First-principles data

SOGGA gives Ti5Al2C2N (R-3m) an average DOS within approximately ±0.4 eV of the Fermi level of 0.391 states/eV per atom.
GW (G₀W₀@r2SCAN) predicts that Cr substituting for Cu in chalcopyrite CuGaTe2 (I-42d) (1 in 10) has a computed maximum bandgap in the neighbourhood of the Fermi energy of 0.516 eV and a computed energy gap between occupied and unoccupied states of 0.516 eV. Experimentally, undoped CuGaTe2 (chalcopyrite, I-42d) has a band gap of 1.2 eV (300 K).
LDA (VWN) predicts that L12 Cu3Zn has an average DOS within approximately ±0.2 eV of the Fermi level of 0.291 states/eV per atom and an avg. Fermi velocity v_F of 10.63 10⁵ m/s.
DFT-LDA gives a neutral C interstitial in Mg3AgCu2 (P4/mmm) (24-atom cell) an average DOS within approximately ±0.4 eV of the Fermi level of 0.281 states/eV per atom.
WC gives Cu4Zn2SnGeSe8 (Amm2) (remark: doubtful: it includes the strain energy of another functional's geometry) a mixing energy relative to Cu2ZnSnSe4 and Cu2ZnGeSe4 in the I-42m structure of 2.909 meV/atom.
rVV10 predicts that a two-dimensional structure of CrSeI (Pmmn) (2 layers) has a valence band maximum below the vacuum level of 5.39 eV.
r²SCAN predicts that the neutral tantalum vacancy (V_Ta) in TaNi6Zn (P4/mmm) (32-atom cell) has a mean outward relaxation of the nearest neighbours around the defect of -0.056 Å and a maximum change in position of a host atom of 0.064 Å.
PET-OMat-S (machine-learned potential) gives the (10-10) face of Ti6GeSi2 (P-62m) (17.8 Å film) a surface energy γ of 2.15 J/m^2.